At the PET-OMat-S+D3(BJ) (machine-learned potential) level, ordered In0.75Ga0.25P (No. 121) shows a G_Hill of 33.86 GPa, an isotropic Young's modulus in the Voigt–Reuss–Hill (VRH) scheme of 87.32 GPa, a single-crystal elastic constant C11 of 98.23 GPa, a single-crystal elastic constant C12 of 54.66 GPa, a single-crystal elastic constant C13 of 54.79 GPa and a single-crystal elastic constant C33 of 97.83 GPa.
At the DFT (PBEsol) level, ScGaIn4N6 (No. 143) shows a V/N of 15 Å³ per atom.
According to r2SCAN meta-GGA, CSi5 (No. 156) has a crystal density of 2.534 g/cm³, a mean nearest-neighbour distance of 2.134 Å, a unit-cell edge length a of 3.580 Å, a unit-cell parameter c of 18.00 Å and a mean distance between the carbon site and the 4 closest atoms of 2.084 Å.
At the r2SCAN+D4 level, C24H12Cl4N4O2S8 (P-1) (at 1 GPa) shows a D(E) averaged from about 0.4 eV below to about 0.4 eV above E_F of 0.074 states/eV per atom.
According to PET-MAD-S 1.6 (machine-learned potential), Na2CAs2 (No. 139) has an E_form of 0.1 eV atom⁻¹.
At the HSE06 hybrid DFT level, Cs2CrOBr5 (I4mm) shows a total magnetic moment per atom of 0.1 μB per atom.
At the HSE06 hybrid DFT level, L21 InPd2Zr shows a V/N of 18 Å³ per atom.
At the SOGGA level, FeTa4P (No. 124) (-2.4% isotropic strain within the (001) plane) shows a 589 nm reflectivity of 55.19 %, a n at 589 nm of 4.335, an imaginary part of the refractive index at 589 nm of 3.200, a n at 193 nm of 2.044 and an imaginary part of the refractive index at 193 nm of 2.449.